| crystal | symmetry | case | method | DOS within ~0.2 eV of E_F [states/eV per atom] | energy difference ΔE with respect to the unstrained lattice [meV/atom] | uniaxial stress (tension positive) [GPa] |
|---|---|---|---|---|---|---|
| LaYPt4Si4 | Cmmm | +1% uniaxial strain along [100] | r²SCAN | 0.329 | 0.230 | 0.654 |